Formula; Case; Functional; Remark; Result
α-cristobalite SiO2(101) with 4.9 Si-H per nm²; (1-ethyl-1,4-cyclohexadiene)(ethylbenzene)ruthenium adsorbed, 1.63 nm² cell; transition-state theory on ωB97M-V//r²SCAN+rVV10; not checked against measurements; "Arrhenius desorption activation energy of the intact molecule at 250 °C 0.64 eV; decadic logarithm of the molecular desorption rate constant in s⁻¹ at 150 °C 10.1; decadic logarithm of the molecular desorption rate constant in s⁻¹ at 250 °C 11.5; decadic logarithm of the molecular desorption rate constant in s⁻¹ at 350 °C 12.5"
β-Si3N4(0001) with Si-H and NH surface densities of 6.0 and 6.0 nm⁻²; bis(ethylcyclopentadienyl)ruthenium adsorbed, 1.50 nm² cell; transition-state theory on HSE06-D3(BJ)//r²SCAN+rVV10; not checked against measurements; "Arrhenius desorption activation energy of the intact molecule at 250 °C 0.82 eV; decadic logarithm of the molecular desorption rate constant in s⁻¹ at 150 °C 7.5; decadic logarithm of the molecular desorption rate constant in s⁻¹ at 250 °C 9.4; decadic logarithm of the molecular desorption rate constant in s⁻¹ at 350 °C 10.7; decadic logarithm of the molecular desorption rate constant in s⁻¹ at 450 °C 11.6"
amorphous WO3 surface bearing 4.1 OH groups per square nanometer, a model of the native oxide on W metal; "MoO2Cl2 adsorbed on a full inhibitor layer of butylphosphonic acid (bound by BuPO3H2 + OH* → PC4H10O3* + H2O; 1.4 per nm²), less one molecule per cell,, 1.46 nm² cell"; transition-state theory on r²SCAN+rVV10; "not checked against measurements; one patch of a glass that a learned potential made; with estimated vibrations"; "Arrhenius desorption activation energy of the intact molecule at 400 °C 0.83 eV; lg(A/s⁻¹) for desorption of the undissociated molecule, T = 400 °C 17.9; decadic logarithm of the molecular desorption rate constant in s⁻¹ at 250 °C 9.9; decadic logarithm of the molecular desorption rate constant in s⁻¹ at 400 °C 11.7; decadic logarithm of the molecular desorption rate constant in s⁻¹ at 550 °C 12.8"
clean tungsten (110) surface; "Mo(CO)6 adsorbed on a full inhibitor layer of (dimethylamino)dimethyl(octyl)silane (bound by SiMe2(nOct)(NMe2) → SiC11H26N* + CH3*; 1.3 per nm²), 1.48 nm² cell"; transition-state theory on optB88-vdW//r²SCAN+rVV10; "not checked against measurements; it binds more strongly between the inhibitors; with estimated vibrations"; "Arrhenius desorption activation energy of the intact molecule at 250 °C 0.73 eV; decadic logarithm of the molecular desorption rate constant in s⁻¹ at 150 °C 7.7; decadic logarithm of the molecular desorption rate constant in s⁻¹ at 250 °C 9.4; decadic logarithm of the molecular desorption rate constant in s⁻¹ at 350 °C 10.5"
wurtzite CoO(0001) with 5.7 bridging OH per nm² (a model of native cobalt oxide); dicarbonyl(cyclopentadienyl)(ethyl)ruthenium adsorbed, 1.40 nm² cell; transition-state theory on HSE06-D3(BJ)//r²SCAN+rVV10; not checked against measurements; "Arrhenius desorption activation energy of the intact molecule at 250 °C 0.73 eV; decadic logarithm of the molecular desorption rate constant in s⁻¹ at 150 °C 9.0; decadic logarithm of the molecular desorption rate constant in s⁻¹ at 250 °C 10.7; decadic logarithm of the molecular desorption rate constant in s⁻¹ at 350 °C 11.8; decadic logarithm of the molecular desorption rate constant in s⁻¹ at 450 °C 12.6"
amino-functionalized HfO2(001) (monoclinic phase, μ-NH2 coverage 3.8/nm², μ-OH coverage 3.8/nm²); "MoO2Cl2 adsorbed on a full inhibitor layer of aniline (bound by aniline + NH2* → C6H6N* + NH3; 3.8 per nm²), 1.06 nm² cell"; transition-state theory on HSE06-D3(BJ)//r²SCAN+rVV10; "not checked against measurements; the slab has a lower form; with estimated vibrations"; "Arrhenius desorption activation energy of the intact molecule at 400 °C 0.58 eV; decadic logarithm of the molecular desorption rate constant in s⁻¹ at 250 °C 10.8; decadic logarithm of the molecular desorption rate constant in s⁻¹ at 400 °C 12.1; decadic logarithm of the molecular desorption rate constant in s⁻¹ at 550 °C 12.9"
clean (100) surface of TiN; "Mo(CO)6 adsorbed on a full inhibitor layer of 1,3-dimethylimidazol-2-ylidene (bound by IMe → C5H7N2* + ½ H2; 3.4 per nm²), less one molecule per cell,, 1.78 nm² cell"; transition-state theory on r²SCAN+rVV10; "not checked against measurements; with estimated vibrations"; "Arrhenius desorption activation energy of the intact molecule at 250 °C 1.08 eV; lg(A/s⁻¹) for desorption of the undissociated molecule, T = 250 °C 18.9; decadic logarithm of the molecular desorption rate constant in s⁻¹ at 150 °C 6.0; decadic logarithm of the molecular desorption rate constant in s⁻¹ at 250 °C 8.5; decadic logarithm of the molecular desorption rate constant in s⁻¹ at 350 °C 10.1"
amorphous Al2O3 with 7.2 OH per nm²; "MoO2Cl2 adsorbed on a full inhibitor layer of (dimethylamino)dimethyl(3,3,3-trifluoropropyl)silane (bound by SiMe2(C2H4CF3)(NMe2) + H* → SiC5H10F3* + C2H7N; 1.8 per nm²), less one molecule per cell,, 1.11 nm² cell"; transition-state theory on optB88-vdW//r²SCAN+rVV10; "not checked against measurements; one patch of a glass that a learned potential made; the slab has a lower form; with estimated vibrations"; "Arrhenius desorption activation energy of the intact molecule at 400 °C 1.53 eV; decadic logarithm of the molecular desorption rate constant in s⁻¹ at 250 °C 3.1; decadic logarithm of the molecular desorption rate constant in s⁻¹ at 400 °C 6.4; decadic logarithm of the molecular desorption rate constant in s⁻¹ at 550 °C 8.4"